Simulation summary

Crystal, Symmetry, Functional, Remark, Result
NaHg2MnCl8, P-1, HSE, -, calculated smallest direct gap 2.14 eV; calculated energy gap including spin-orbit interaction 1.90 eV
PtLa4N2Te2, "C2/m, no. 12", HSE, -, calculated smallest direct gap 1.35 eV; calculated energy gap including spin-orbit interaction 1.14 eV; calculated E_g^dir (with SOC) 1.18 eV
Sm2UO6, Immm, HSE, 4f levels left out, calculated smallest direct gap 3.20 eV; calculated energy gap including spin-orbit interaction 2.99 eV; calculated E_g^dir (with SOC) 3.08 eV
Na3MoP2O8, "P-3m1, no. 164", HSE, -, calculated smallest direct gap 3.80 eV
PdTeCl2, P-1, HSE, -, calculated smallest direct gap 1.84 eV; calculated energy gap including spin-orbit interaction 1.72 eV; calculated E_g^dir (with SOC) 1.81 eV
NpCe3O8, "R-3m, no. 166", HSE, -, calculated smallest direct gap 1.91 eV
VO(SeO4), C2/c, HSE, -, calculated smallest direct gap 2.57 eV
Mg2CaSbAs, "P3m1, no. 156", HSE, -, calculated smallest direct gap 1.72 eV; calculated energy gap including spin-orbit interaction 1.36 eV; calculated E_g^dir (with SOC) 1.52 eV
Au2TlRbSe2, "Amm2, no. 38", HSE, -, calculated smallest direct gap 1.70 eV; calculated energy gap including spin-orbit interaction 1.48 eV; calculated E_g^dir (with SOC) 1.51 eV
Ba8Bi4OF2, I4/mmm, HSE, -, calculated smallest direct gap 0.97 eV; calculated energy gap including spin-orbit interaction 0.38 eV; calculated E_g^dir (with SOC) 0.38 eV
Rb3Ag2SrF9, C2/m, r²SCAN, -, calculated smallest direct gap 0.32 eV
TiBaSeS2, "P4/mmm, no. 123", HSE, -, calculated smallest direct gap 0.45 eV; calculated energy gap including spin-orbit interaction 0.17 eV; calculated E_g^dir (with SOC) 0.38 eV
PaHCl6, "P-1, no. 2", HSE, -, calculated smallest direct gap 4.12 eV; calculated energy gap including spin-orbit interaction 3.91 eV; calculated E_g^dir (with SOC) 3.94 eV
CeNaCsS3, "P21/m, no. 11", HSE, -, calculated smallest direct gap 2.37 eV; calculated energy gap including spin-orbit interaction 2.16 eV
C10H15Br2N3Zn, "P-1, no. 2", HSE, -, calculated smallest direct gap 3.62 eV; calculated energy gap including spin-orbit interaction 3.56 eV
Mo4La3O16F, "P-1, no. 2", r²SCAN, -, calculated smallest direct gap 4.00 eV
Ni(HSeO3)2·4H2O, "C2/c, no. 15", HSE, -, calculated smallest direct gap 5.85 eV
SnInTmCl6, "P312, no. 149", HSE, 4f levels left out, calculated smallest direct gap 4.08 eV; calculated energy gap including spin-orbit interaction 3.92 eV; calculated E_g^dir (with SOC) 4.03 eV
CsHgAsO4, P21/m, HSE, -, calculated smallest direct gap 3.28 eV; calculated energy gap including spin-orbit interaction 3.21 eV; calculated E_g^dir (with SOC) 3.25 eV
C8H5NO6, "C2/c, no. 15", HSE, -, calculated smallest direct gap 4.50 eV; calculated energy gap including spin-orbit interaction 4.50 eV
RaFe2S4, I4/m, HSE, -, calculated smallest direct gap 2.70 eV; calculated energy gap including spin-orbit interaction 2.39 eV
C8H6Cl3NO, "Pc, no. 7", HSE, -, calculated smallest direct gap 4.56 eV; calculated energy gap including spin-orbit interaction 4.30 eV
C5H9NS2, "P-1, no. 2", HSE, -, calculated smallest direct gap 4.23 eV; calculated energy gap including spin-orbit interaction 4.06 eV
La2H4S, "R-3m, no. 166", HSE, -, calculated smallest direct gap 2.91 eV; calculated energy gap including spin-orbit interaction 2.80 eV